First-principles data

Formula & System & Method & Remark & Result \\
\hline
amorphous ternary oxide containing gallium and zinc in a mole ratio of 1 to 1 & Zn atom (neighbours O at 1.91, 1.96 and 1.97 Å; nearest metal Zn at 2.85 Å; 2.38 Å from the defect) at an O vacancy holding one H (charge 0; as H on metal; the missing O was bonded to 1 Ga and 3 Zn; nearest metals Ga at 1.9 Å, Zn at 2.4 Å, Zn at 2.6 Å, Ga at 2.8 Å and Zn at 2.9 Å) & HSE06 on r²SCAN geometries & not checked against measurements; a learned potential made the glass; the isotropic part lacks core polarization; this form is never the stable one in HSE06 & ⁶⁷Zn Fermi contact coupling constant 144 MHz; ⁶⁷Zn hyperfine principal value (smallest in magnitude) 135 MHz; principal ⁶⁷Zn HFCC (middle in magnitude) 138 MHz; ⁶⁷Zn hyperfine principal value (largest in magnitude) 160 MHz \\
Mo(HCl)(NH$_2$)Cl$_3$ adsorbate on the mixed molybdenum/nitrogen termination of beta-Mo$_2$N(001) & - & RPBE//rev-vdW-DF2 & the same calculation in rev-vdW-DF2 missed its lab check & E$_f$ (vs. Mo(s), HCl(g), NH$_3$(g), H$_2$(g)) -3.99 eV \\